| formula | system | functional | remark | solution energy (taking up rock-salt ScN and giving off wurtzite GaN) [eV per Sc] |
|---|---|---|---|---|
| unsupported (0001) nanosheet of 7 cation layers taken from the wurtzite polymorph of GaN (P6_3mc) | 2×2 supercell, 3 × (OH⁻ on the +P face, H⁺ on the −P face), 1 Sc_Ga per 35 Å² cell in the outermost +P cation layer | r2SCAN on r2SCAN+rVV10 geometries | not checked against measurements | -0.826 |